formula  case  functional  remark  result
amorphous InGaZnO4 of low density (4.75 g/cm³)  O atom (neighbours Ga at 1.87 Å (which has 4 O), In at 2.09 Å (6 O), In at 2.12 Å (5 O)), defect-free, quenched sample 5, 1 eV broadening, energy scale calibrated to ZnO's measured peak  r2SCAN with a full core hole  not checked against measurements; a learned potential made the glass  oxygen K-edge photoabsorption cross section at peak 1 of 3 0.81 Mb; σ_peak (O K-edge, 2nd of 3 peaks) 0.83 Mb; peak absorption cross section σ_peak at the oxygen K edge (3rd peak out of 3) 0.94 Mb
amorphous InGaZnO_x (In/Ga/Zn molar ratio 3/2/1)  O atom (neighbours In at 2.06 Å (which has 5 O), In at 2.07 Å (5 O), In at 2.08 Å (6 O); 2.41 Å from the defect) at an O vacancy (charge +2; the missing O was bonded to 4 In; nearest metals In at 2.4 Å, In at 2.4 Å, In at 2.6 Å, In at 2.7 Å and Ga at 3.3 Å), 1 eV smearing, energy calibration from the experimental ZnO peak position  LAK with a full core hole on r2SCAN geometries  not checked against measurements; a learned potential made the glass; includes a lasting rearrangement of the glass  oxygen K-edge photoabsorption cross section at peak 1 of 3 1.00 Mb; σ_peak (O K-edge, 2nd of 3 peaks) 0.79 Mb; peak absorption cross section σ_peak at the oxygen K edge (3rd peak out of 3) 0.34 Mb
amorphous InGaZnO_x (In/Ga/Zn molar ratio 2/3/1)  O atom (neighbours Ga at 1.96 Å (which has 5 O), In at 2.10 Å (6 O), In at 2.28 Å (6 O), In at 2.37 Å (6 O)), quenched sample no. 3, free of defects, convolved with a 1 eV broadening function, energies calibrated on the observed peak of ZnO  r2SCAN with a full core hole  not checked against measurements; a learned potential made the glass  oxygen K-edge photoabsorption cross section at peak 1 of 3 1.01 Mb; σ_peak (O K-edge, 2nd of 3 peaks) 0.84 Mb; peak absorption cross section σ_peak at the oxygen K edge (3rd peak out of 3) 0.92 Mb
amorphous InGaZnO_x (In/Ga/Zn molar ratio 1/3/2)  O atom (neighbours In at 2.05 Å (which has 5 O), In at 2.08 Å (5 O), Zn at 2.22 Å (5 O)), quenched sample no. 7, free of defects, convolved with a 1 eV broadening function, energies calibrated on the observed peak of ZnO  r2SCAN with half a core hole  not checked against measurements; a learned potential made the glass  oxygen K-edge photoabsorption cross section at peak 1 of 2 0.83 Mb; σ_peak (O K-edge, 2nd of 2 peaks) 0.92 Mb